1. 2×2 Al adatom structure of clean AlN(0001), reaction GeH4(g) → GeH3* + H* (dissociative adsorption; GeH3 goes to the Al rest atom and H to the Al adatom) at an adatom and the nearest rest atom (bare Al and bare Al), surface supercell of 1.00 nm²: RPBE//r2SCAN+rVV10 (remark: r2SCAN+rVV10 missed its lab check on barriers; one fragment hasn't reached its own site) surface reaction barrier from the adsorbed reactant, E$_{act}$ 0.18 eV, TS energy vs. separated reactants 0.24 eV, ΔE‡_overall, largest rise from any state to a subsequent one 0.24 eV
2. layered hexagonal (held flat) GaN with Sc on 25% of the cation sites, with the dopants confined to every second basal plane, stress-free, Ga36Sc12N48 cell: r2SCAN+rVV10 (remark: the same calculation in HSE06 missed its lab check) calculated VBM–CBM gap (counting any defect levels) 1.46 eV
3. the gas-phase dissociative electron attachment e⁻ + GaMe2(CH2SiMe3) → GaMe2 + CH2SiMe3⁻: B2GP-PLYP-D3(BJ)//ωB97X-D3(BJ) (remark: not checked against measurements) 0 K thermochemical limit for the reaction 2.53 eV
4. tungsten (space group Im-3m), impurity-diffusion jump of one copper atom into a neighboring tungsten vacancy, 2.74 Å hop along (0.5, 0.5, 0.5) in fractional coordinates: r2SCAN + a wind-force scattering model (remark: this method missed its lab check; its sign is often wrong in transition metals) wind effective charge–resistivity product K for current along the hop direction (negative if the atom is pushed with the electrons) -89 μΩ·cm
5. the gas-phase dissociative ionization e⁻ + AlCl(OiPr) → Al(OiPr)⁺ + Cl + 2 e⁻: ωB97M-V//ωB97X-D3(BJ) (remark: not checked against measurements) 0 K thermochemical limit for the reaction 11.48 eV
6. Si(111) with every atop Si site capped by one H atom, ordered monolayer of the alkyne C10H18 (Si-H* + R-C≡CH → Si-CH=CHR*, R = octyl), 2-molecule cell, 3.91 molecules/nm²: optB88-vdW on rev-vdW-DF2 geometries (remark: not checked against measurements) average reaction energy per adsorbate (uncoated surface and gas as reference, negative = favourable) -2.91 eV
7. Langmuir–Hinshelwood reaction of TaNBr$_{2}$* with H* yielding TaNBr* and HBr* on N-terminated epsilon-TaN(10-11): optB88-vdW//rev-vdW-DF2 (remark: this method puts whole depositions too far uphill) energy change of the surface reaction, each species adsorbed on its own 2.67 eV
8. (10-14) surface of MgCl$_{2}$, reaction Mg* + 2 Cl* + 2 N2H4(g) → Mg vacancy + MgCl2(N2H4)2(g) at a top Mg atom (originally bonded to 5 Cl), cell area 1.56 nm²: rev-vdW-DF2//r2SCAN+rVV10 (remark: not checked against measurements) energy change of the overall reaction per etched atom 0.54 eV
9. monoclinic HfO$_{2}$ (P21/c) alloyed with Sc and Ta at 3.12% and 3.12% of the metal sites, respectively, fully relaxed Hf$_{30}$ScTaO$_{64}$ supercell, one special quasi-random structure: r²SCAN (remark: not checked against measurements) energy above the polar orthorhombic phase (Pca2_1) -62.2 meV per formula unit
10. WSi2 (space group I4/mmm), free-standing 0.59 nm thick (101) film, 6 atomic layers, both faces Si-terminated and cut 0.99 Å above the next W layer: PBEsol on rescaled r2SCAN geometries (remark: this method missed its lab check on elements' work functions) work function Φ 5.02 eV
11. SiO$_{2}$(101) (α-cristobalite, 4.9 single SiOH/nm²), reaction BuSH → SBu* + H* (by S-H scission, opening one of the surface's Si-O bonds; BuSH = butanethiol), 10 Pa gas pressure, 1.63 nm² cell: transition-state theory on HSE06-D3(BJ)//r2SCAN+rVV10 (remark: r2SCAN+rVV10 missed its lab check on sticking probabilities; with estimated vibrations) log10 of the rate constant from the adsorbed state in s⁻¹ at 250 °C -5.9
12. defect complex V_O + 2 H near the heterointerface of an amorphous HfO$_{2}$ film on amorphous In$_{2}$O$_{3}$, in the amorphous HfO$_{2}$, 5.4 Å away from interface 1: r²SCAN (remark: one site in one model; shallow levels aren't counted; the passivant doesn't stay bonded at the defect; a nearby site is lower; a lower state of another sort isn't counted) stable defect charge from VBM to CBM of amorphous In$_{2}$O$_{3}$ 4 e
13. an isolated pair of neutral Li and Ir atoms, lowest electronic state found, the interaction energy over the bare nuclei's repulsion: scalar-relativistic r2SCAN (remark: not checked against measurements) screening function χ at an internuclear separation of 0.4 Å 0.0861, screening function χ at an internuclear separation of 0.45 Å 0.0692, screening function χ at an internuclear separation of 0.5 Å 0.0559, screening function χ at an internuclear separation of 0.6 Å 0.0373
14. nitrogen substituting for oxygen in amorphous indium gallium zinc oxide (In:Ga:Zn = 2:3:1), site-averaged: HSE06 (remark: a learned potential made the glass; not checked against measurements, and a related check on crystals missed; a single hole may be bound too weakly) transition level ε(+1/0) measured down from the CBM 0.88 eV, transition level ε(0/-1) measured down from the CBM 1.17 eV, transition level ε(+1/0) measured from the VBM 1.77 eV, transition level ε(0/-1) measured from the VBM 1.47 eV
15. amorphous In-Ga-Zn oxide (In:Ga:Zn = 3:2:1), H atom (neighbours In at 2.02 Å (which has 5 O), In at 2.16 Å (5 O), In at 2.32 Å (4 O); nearest O at 2.53 and 2.81 Å) at an O vacancy holding one H (charge 0; as H on metal; the missing O was bonded to 3 In; nearest metals In at 2.0 Å, In at 2.3 Å, In at 2.5 Å, In at 3.0 Å and In at 3.5 Å): HSE06 on r2SCAN geometries (remark: a learned potential made the glass; it may ionize in a larger cell; this form is never the stable one in HSE06) l = 0 component of the spin population in the atom's PAW augmentation sphere 0.022 electrons
16. reaction Rh(EtCp)(chd)* → Rh(cyclo[CH2CHCHCHCHCH])(EtCp)* + H* on Rh(211), chd: 1,3-cyclohexadiene: harmonic transition-state theory on rev-vdW-DF2 (remark: this method missed its lab check on barriers; a bond is so stretched that an adsorbate may be little more than its pieces; further bonds break past the saddle) 300 °C reverse rate constant per site at unit coverages, log10(k/s⁻¹) -5.3
17. substrate-free film of 4 cation layers cut parallel to (0001) from a wurtzite-type ZnO crystal (P63mc), 2×2 supercell, 2 F⁻ adsorbed on the positive surface and as many H⁺ on the negative surface per 36 Å² cell: r2SCAN+rVV10 (remark: not checked against measurements) average bond length of 3-fold coordinated F at the positive polar surface 2.15 Å, mean Bader charge of 3-coordinate fluorine at the positively polarised face -0.77 e, average bond length of 4-fold coordinated O at the positive polar surface 1.98 Å, mean Bader charge of 4-coordinate oxygen at the positively polarised face -1.25 e
18. the reaction Ti(CH3)Cl3* → Ti(CH2)Cl3* + H* on N/Ti-terminated TiN(100): rev-vdW-DF2 d(C–H) at the transition state for the bond being cleaved 1.72 Å, ν‡ (magnitude of the imaginary frequency, fixed slab) 937 cm^-1, net QTAIM charge on the adsorbate in the transition state -0.79 e, ZPE difference between transition state and initial state -0.13 eV
19. Si0.5Ge0.5(100), with OH on each dimer's Si and H on its Ge, on alternate sides of the row, reaction O-H* + HfCl4 → O-HfCl3* + HCl (first ligand exchange), surface supercell of 1.22 nm²: HSE06-D3(BJ)//r2SCAN+rVV10 (remark: r2SCAN+rVV10 missed its lab check on barriers; one random arrangement of the alloy) surface reaction barrier from the adsorbed reactant, E$_{act}$ 0.76 eV, TS energy vs. separated reactants -0.58 eV, activation energy of the reverse reaction starting from the adsorbed products 0.42 eV, overall energy barrier including desorption (largest rise from any state to a later one) 0.78 eV
20. Mg-Ge co-doped wurtzite AlN with 8.33% Mg and 8.33% Ge on the cation sites, fully relaxed Al$_{40}$Mg$_{4}$Ge$_{4}$N$_{48}$ supercell, one special quasi-random structure: HSE06 v$_{L}$ along c at constant D 10.47 km s⁻¹
21. gas-phase reaction HfCp2Cl2 + SiH3NHSiH3 → Hf(N(SiH3)2)Cp2Cl + HCl, second reactant: a molecular model of an imide bridge; surface modeled: silicon nitride: ωB97M-V//ωB97X-D3(BJ) Eckart tunneling correction factor for the highest transition state at 100 °C 1, Eckart tunneling correction factor for the highest transition state at 200 °C 1, Eckart tunneling correction factor for the highest transition state at 300 °C 1, Eckart tunneling correction factor for the highest transition state at 400 °C 1
22. reaction Rh(Cp)* → Rh* + (Cp)* on Al/Rh-terminated RhAl(110): RPBE//rev-vdW-DF2 (remark: a much lower path may exist; DFT didn't follow the whole path) activation barrier relative to the adsorbed reactant 2.24 eV
23. the MnP-type NiSi(010) / 12.3 C atoms per nm² / MnP-type NiSi(010) junction, listed from the bottom up, close-packed rows parallel: r²SCAN (remark: an idealized interface; a lower structure may exist) net Bader charge per unit area of the C -11.5 e/nm²
24. fluorine interstitial in the subsurface region of CoSi$_{2}$(111) (Si-terminated), F in its lowest-energy position at depths up to 2.58 Å, 2.0 atoms nm⁻²: rev-vdW-DF2 F local vibrational mode (LVM) frequency, lowest of three, host frozen 160 cm^-1, intermediate frequency among the three frozen-host vibrational modes of the fluorine atom 328 cm^-1, highest of the three F normal-mode frequencies in a rigid host 482 cm^-1